compound, case, method, remark, result
isolated neutral Co–Lu atom pair, "lowest-energy state found, classical scattering from the repulsive branch, as a function of c.m. collision energy", scalar-relativistic r2SCAN, not checked against measurements, transport cross-section σtr at E = 100 eV 3.81 Å²; transport cross-section σtr at E = 300 eV 2.54 Å²; transport cross-section σtr at E = 1000 eV 1.51 Å²; transport cross-section σtr at E = 3000 eV 0.843 Å²
C at the Σ7 (321)[-111] symmetric tilt grain boundary in bcc W, "interstitial, 5.32 solute atoms per nm²", LAK + Landauer transport, the same calculation in r2SCAN missed its lab check on pure metals' clean boundaries; the solute changed the boundary's structure; may not be converged, RA_doped − RA_clean 0.79 fΩ m²; specific resistance (resistance × area) 2.17 fΩ m²; mean electron reflectivity 61.1 %; area-normalized Landauer conductance 0.2819 ×10¹⁵ S/m²
"layered hexagonal AlN co-doped with 16.7 cat% Ca and 16.7 cat% Zr, held flat", "no applied stress, one SQS realization with cell contents Al32Ca8Zr8N48", DFT (PBEsol), not checked against measurements, a-axis lattice constant 3.488 Å; c-axis lattice parameter 4.398 Å
clean Cu(111) vs. SiOCH modelled as methylated a-SiO2 with 2.8 Si-CH3/nm² and 1.4 OH/nm², "initial uptake of dicarbonyl(cyclopentadienyl)(ethyl)ruthenium with no inhibitor, p_precursor = 10 Pa", transition-state theory on optB88-vdW//r2SCAN+rVV10 (no better than guessing on published processes), "r2SCAN+rVV10 missed its lab check on sticking probabilities; first steps on ideal surfaces, not a film's selectivity; one patch of a glass that a learned potential made; the limits are for a further step that takes 1 s or no time; the slab may have a lower form; this approach missed its lab check on selectivity; uptake on Cu(111) may be too low", "log10 uptake-rate ratio, Cu(111) over SiOCH, at 150 °C (lower bound) 3.3; log10 uptake-rate ratio, Cu(111) over SiOCH, at 250 °C (lower bound) 1.6; log10 uptake-rate ratio, Cu(111) over SiOCH, at 350 °C (lower bound) -0.7; upper limit of log10(R_Cu(111)/R_SiOCH) for uptake at 150 °C 8.2; upper limit of log10(R_Cu(111)/R_SiOCH) for uptake at 250 °C 5.6; upper limit of log10(R_Cu(111)/R_SiOCH) for uptake at 350 °C 4.0"